- short-circuited Mo(110)/Hf$_{0.5}$Zr$_{0.5}$O$_{2}$(001)/Mo(110) capacitor with a polar Pca2_1 film, 8 cation planes thick, ordered alloy, bcc Mo strained to fit the film, single domain, polarization counted from cubic fluorite, with Si in place of all the outermost cations at its top interface, polarized toward the top interface: PBEsol on r2SCAN+rVV10 geometries (remark: not checked against measurements; an interface reacted) out-of-plane E-field in the film (negative if depolarizing) -2.8 MV/cm